At the r²SCAN+rVV10 level, a gain peak (mostly the antisymmetric deformation of CH3 bonded to C) in the infrared difference spectrum (after less before, reacting groups only, field normal to the surface, 20 cm-1 line width) of the step O-H* + Hf(MeCp)2Me(OMe) → O-Hf(MeCp)Me(OMe)* + MeCpH on α-cristobalite SiO2(101) with 4.9 single silanols per nm² (1.6 nm² cell) (remark: such values missed their lab check in r2SCAN+rVV10; the product may have lower forms) shows a harm. freq. of 1474 cm^-1.